Q: What does rVV10 give for LaH₂I (space group #166) (sheared by +4.5% between the [112̄0] and [11̄00] axes)?
A: The calculated band gap Eg is 2.2 eV.

Task: estimate the PET-OMat-S (machine-learned potential) result for Sr₂MnSeO₆ (space group #87) (remark: not the ground state; without LO-TO splitting).
Answer: ω_max(Γ) 553 cm^-1

Q: What does DFT-r2SCAN give for TiSiC₂ (space group #156)?
A: The E_form is -0.3 eV/atom.

Q: What does r2SCAN+D3(BJ) give for TiSnS₃Se (space group #6)?
A: The E_form is -1.0 eV/atom.